{"formula": "monoclinic Nb2PdS4", "sg": "C2/m", "xc": "GGA-PBEsol", "density of states within about 0.2 eV of the Fermi level [states/eV per atom]": 0.539, "shear modulus (Hill average) [GPa]": 45.05, "Young's modulus (Hill average) [GPa]": 118.8, "Poisson's ratio (Hill average)": 0.318, "longitudinal speed of sound in a polycrystal [km/s]": 5.354, "transverse speed of sound in a polycrystal [km/s]": 2.764}
{"formula": "Mn2CoGe", "sg": "F-43m", "case": "at 12 GPa", "xc": "DFT-LDA", "density of states within about 0.2 eV of the Fermi level [states/eV per atom]": 0.867, "mean Fermi velocity [10⁵ m/s]": 1.348, "spin polarisation near the Fermi level [%]": 84.76, "largest spin moment on one atom [μB]": 2.318}
{"formula": "hexagonal GeMn3", "case": "-0.75% [0001] uniaxial strain", "xc": "MS-PBEl", "density of states within about 0.2 eV of the Fermi level [states/eV per atom]": 0.627, "spin polarisation near the Fermi level [%]": -10.87, "largest spin moment on one atom [μB]": 3.266, "lab value": "unstrained GeMn3 (D0_19, P63/mmc): ordered moment = 2.4 μB (for Mn, 77 K, composition Mn3.4Ge)"}
{"formula": "tetragonal Ga2IrMn2Ni3", "sg": "P-4m2", "xc": "BLYP", "density of states within about 0.2 eV of the Fermi level [states/eV per atom]": 0.525, "spin polarisation near the Fermi level [%]": -14.29, "largest spin moment on one atom [μB]": 3.419}
{"formula": "orthorhombic InSc5SnZr", "sg": "Amm2", "xc": "HSE", "density of states within about 0.2 eV of the Fermi level [states/eV per atom]": 1.010}
{"formula": "tetragonal Te4V5", "sg": "I4/m", "xc": "GGA-PBEsol", "density of states within about 0.2 eV of the Fermi level [states/eV per atom]": 0.679, "spin polarisation near the Fermi level [%]": -5.62, "largest spin moment on one atom [μB]": 0.107}
{"formula": "tetragonal Al2Ir2MnNiSc2", "sg": "P-4m2", "xc": "DFT-LDA", "density of states within about 0.2 eV of the Fermi level [states/eV per atom]": 0.791, "spin polarisation near the Fermi level [%]": -57.50, "largest spin moment on one atom [μB]": 1.693}
{"formula": "tetragonal Al3LaMg4", "sg": "P4/mmm", "case": "lattice parameters set to Mg4LaGa3 values", "xc": "r2SCAN+SOC", "density of states within about 0.2 eV of the Fermi level [states/eV per atom]": 0.348}